Computed values

| crystal | space group | system | method | remark | result |
|---|---|---|---|---|---|
| La2 Nb1 O8 Ta1 | C2 | - | HSE | - | computed energy gap 5.29 eV |
| Al1 Ga1 Pt2 Rh1 | Cmmm | - | MACE-MPA-0 (machine-learned potential) | - | average volume per atom 14.9 Å3/atom |
| ordered AlP₀.₅As₀.₅ | P4̄m2 | fixed Ga₂PAs cell | GGA-PBEsol | without LO-TO splitting | highest optical phonon frequency at Γ 444 1/cm |
| LiHgSeH | R-3m | - | PET-OMat-S (machine-learned potential) | without LO-TO splitting | highest optical phonon frequency at Γ 1606 1/cm |
| C₈H₁₂N₄ | P1̄ | under uniaxial strain of -2.4% in the [001] direction | HSE06+D3 | - | longest C bond length in the first coordination shell 1.528 angstrom |
| cubic perovskite RbCaH₃ | - | - | HSE | - | computed energy gap 4.48 eV |
| O10 Sn3 Sr4 | I4/mmm | (100) biaxial strain, ε = +0.8% | r2SCAN50 | - | computed energy gap 6.88 eV |
| Cr2 Fe1 Pt9 | P4/mmm | - | HSE | - | computed energy gap 0.00 eV |
| Bi3 Nb1 O7 | C222₁ | (010) biaxial strain, ε = +2.4% | evGW0@r2SCAN | - | computed energy gap 2.96 eV |
| Ag2 Cu2 Eu1 Ge4 La1 | C222 | - | r²SCAN | - | total magnetic moment per atom 0.69 μ_B/atom |
| Al1 Co1 Mn1 Ta1 | F4̄3m | - | GAM | - | average volume per atom 13.0 Å3/atom |
| Mn3 Mo1 O6 | R3̄ | - | GW (G0W0@r2SCAN) | - | lowest photon energy hν with α ≥ 10 μm⁻¹ 0.896 eV; optical constant n at 193 nm 2.171; extinction coefficient k at 193 nm 0.894 |
| Re1 Se2 Te4 W2 | P3m1 | - | DFT-LDA | - | density of states within about 0.2 eV of the Fermi energy 0.238 states/eV per atom |
| Co2 Cu1 Hf4 | R3̄m | - | vdW-DF3-opt2 | - | density of states within about 0.2 eV of the Fermi energy 1.017 states/eV per atom |
| Er1 I1 Se1 | Pmmn | (001) biaxial strain, ε = +0.5% | r2SCAN+D3(BJ) | not the ground state | total magnetic moment per atom 1.00 μ_B/atom |
| P4 Rh4 S1 Se3 | R3 | - | r²SCAN | doubtful | me* 0.55 mₑ |